Calculated properties

Within r2SCAN+rVV10 on rescaled PBEsol geometries, adsorbed atomic B on the (0001) surface of Ru (P6_3/mmc) (unreconstructed, with the B step (close-packed, with a triangular microfacet), on the vicinal (01-19) surface with terraces 10.5 Å wide on average, between A and B steps in turn, one B per 8.1 Å of step, with B at the step, bonded to 1 Ru of the step's edge, 1 Ru of the terrace and 2 Ru of the step's foot) (remark: not checked against measurements) is found to have an energy relative to the most stable terrace site of -0.23 eV.

Adsorbed atomic F on the (110) surface of RuAl (Pm-3m) (unreconstructed, with the step along [1-11], on the vicinal (5 4 -1) surface with terraces 10.9 Å wide, one F per 10.3 Å of step, with F at the step, bonded to 1 Al of the step's edge and 1 Ru of the step's edge) was studied in DFT-PBEsol (remark: not checked against measurements), where its energy relative to the best terrace site, lower of 2 distinct values equals -0.69 eV and its E − E_terrace,min, upper of 2 distinct values equals -0.60 eV.

Adsorbed atomic C on the (110) surface of NiAl (Pm-3m) (unreconstructed, with the step along [1-11], on the vicinal (5 4 -1) surface with terraces 10.5 Å wide, one C per 9.9 Å of step, with C at the step, bonded to 1 Ni of the step's foot, 1 Ni of the terrace, 1 Al of the terrace and 1 Al of the step's foot) was studied in r2SCAN+rVV10 on rescaled PBEsol geometries (remark: not checked against measurements), where its energy relative to the most stable terrace site equals 0.25 eV.

Adsorbed atomic I on the (111) surface of Cu (Fm-3m) (unreconstructed, with the A step (close-packed, with a square microfacet), on the vicinal (557) surface with terraces 12.4 Å wide, one I per 7.6 Å of step, with I at the step, in an fcc hollow, bonded to 1 Cu of the step's edge and 2 Cu of the terrace) was studied in RPBE on rescaled PBEsol geometries (remark: not checked against measurements), where its energy relative to the most stable terrace site equals -0.10 eV.

Within DFT-PBEsol, adsorbed atomic F on the (111) surface of Rh (Fm-3m) (unreconstructed, with the B step (close-packed, with a triangular microfacet), on the vicinal (332) surface with terraces 12.3 Å wide, one F per 8.0 Å of step, with F at the step, bonded to 2 Rh of the step's edge) (remark: not checked against measurements) is found to have an energy relative to the most stable terrace site of -0.39 eV.

Adsorbed atomic F on the (110) surface of W (Im-3m) (unreconstructed, with the step along [1-11], on the vicinal (5 4 -1) surface with terraces 11.6 Å wide, one F per 8.2 Å of step, with F in the terrace's middle, bonded to 2 W of the terrace) was studied in r2SCAN+rVV10 on rescaled PBEsol geometries (remark: not checked against measurements), where its energy relative to the most stable terrace site equals 0.01 eV.